Simulation summary

crystal  space group  case  functional  remark  result
MgO  Fm-3m  Ga on Mg's site next to a vacancy of O, charge 0, spin 1/2, about C4v symmetry  PBEsol on HSE06 geometries  -  sum of Ga atomic spin populations 0.23 electrons; sum of Mg atomic spin populations 0.41 electrons; sum of O atomic spin populations 0.36 electrons
wurtzite GaN  P63mc  Hg on Ga's site, charge +1, spin 1, about Cs symmetry  DD-PBE0 on HSE06 geometries  -  sum of Ga atomic spin populations -0.03 electrons; sum of Hg atomic spin populations 0.15 electrons; sum of N atomic spin populations 1.88 electrons
low quartz (silicon dioxide)  -  Ga_Si–Mg_Si pair, q = 0, S = 1/2, approximately C1 symmetry  DD-PBE0 on HSE06 geometries  -  sum of Ga atomic spin populations 0.00 electrons; sum of Mg atomic spin populations 0.00 electrons; sum of O atomic spin populations 1.00 electrons; sum of Si atomic spin populations 0.00 electrons
GaP (gallium(III) phosphide)  -  S_P–S_P pair, +1 charge state, S = 1/2, near-C2v symmetry  r2SCAN on HSE06 geometries  this charge is never the stable one  sum of Ga atomic spin populations 0.52 electrons; sum of P atomic spin populations 0.28 electrons; sum of S atomic spin populations 0.21 electrons
β-Ga2O3  C2/m  Mg on Ga's site next to Zn on Ga's site, charge -1, spin 1/2, on the Ga site with 4 O at a mean 1.84 Å and the Ga site with 6 O at a mean 2.00 Å, about C1 symmetry  PBEsol on HSE06 geometries  -  sum of Ga atomic spin populations -0.01 electrons; sum of Mg atomic spin populations 0.00 electrons; sum of O atomic spin populations 0.99 electrons; sum of Zn atomic spin populations 0.02 electrons
InGaZnO₄ (IGZO)  P2/m, No. 10  W_Ga, spin-1/2 centre with charge +2 and pseudo-Cs symmetry, Ga/Zn row-ordered structure  DD-PBE0 on HSE06 geometries  sensitive to the k-mesh  sum of Ga atomic spin populations 0.02 electrons; sum of In atomic spin populations 0.01 electrons; sum of O atomic spin populations 0.25 electrons; sum of W atomic spin populations 0.72 electrons; sum of Zn atomic spin populations 0.00 electrons